Computed values

formula; case; functional; remark; result
bare tungsten(110); "tetrakis(dimethylamido)hafnium adsorbed on a full inhibitor layer of (tert-butyl)(dimethylamino)dimethylsilane (bound by SiMe2(tBu)(NMe2) → SiC8H20N* + ½ H2; 2.0 per nm²), less one molecule per cell,, 1.48 nm² of surface per supercell"; optB88-vdW//r2SCAN+rVV10; not checked against measurements; E_ads of the molecule (negative = bound) -0.98 eV
amorphous HfO2 surface with an OH density of 6.7 nm⁻²; "reaction [C6H6N]* + Hf(OiPr)4 → OiPr* + [C6H6N]Hf(OiPr)3 (Hf(OiPr)4 = tetraisopropoxohafnium) at a full inhibitor layer of aniline (bound by aniline + OH* → C6H6N* + H2O; 4.2 per nm²), less one molecule per cell,, 1.19 nm² of surface per supercell"; r2SCAN+rVV10; "not checked against measurements; crowded by its periodic images; from a constrained structure, not a true saddle; one patch of a glass that a learned potential made"; activation energy Ea referenced to the adsorbed state 0.60 eV